## dissociation of adsorbed CH3CH(CH3)OH into adsorbed CH3CH(CH2)OH and H on CO-precovered Ru(0001) (9.8 CO per nm²), 1.02 nm² of surface per periodic cell
RPBE//rev-vdW-DF2 results
remark: any barrier to entering the layer is left out
energy of the activated complex relative to the reactant in the gas phase: 1.93 eV

## HCOOH* → CHOH* + O* step on the (111) facet of Rh precovered with 1.3 hfac per nm², 1.57 nm² cell, hfac: hexafluoroacetylacetonate
r2SCAN+rVV10//rev-vdW-DF2 results
remark: the same calculation in rev-vdW-DF2 missed its lab check on clean surfaces' barriers; the barrier may be too high, as the path starts above the reactants' lowest state; any barrier to entering the layer is left out; the slab's lower magnetic state isn't used
energy of the activated complex relative to the reactant in the gas phase: -0.03 eV

## splitting of surface-bound HCOOH into surface-bound COOH and H on the molybdenum (110) surface already carrying 2.3 ethylcyclopentadienyl ligands per square nanometer, 1.75 nm² of surface per periodic cell
rev-vdW-DF2 results
remark: this method missed its lab check on clean surfaces' barriers; the barrier may be far too high, as the path may not begin at the reactant's lowest pose; any barrier to entering the layer is left out
energy of the activated complex relative to the reactant in the gas phase: -1.08 eV